- BaSeP2O8 [No. 12], -3% equibiaxial strain in (001): DFT-HSE06 calculated band gap 4.14 eV
- AlMo4Ti [No. 12], -0.75% uniaxial strain parallel to [001]: DFT-PBEsol density of states within about 0.2 eV of the Fermi level 0.818 states/eV per atom, energy relative to the unstrained cell 0.741 meV/atom, uniaxial stress, positive in tension -1.948 GPa